formula	symmetry	theory	result
Ca$_{4}$ZnIn$_{2}$	#166	DFT-r2SCAN	mean atomic volume 31.0 Å³ per atom
V$_{6}$O$_{5}$F$_{19}$	#8	r2SCAN+U+rVV10	average Bader charge of V 2.49 e; average Bader charge of O -0.78 e; average Bader charge of F -0.58 e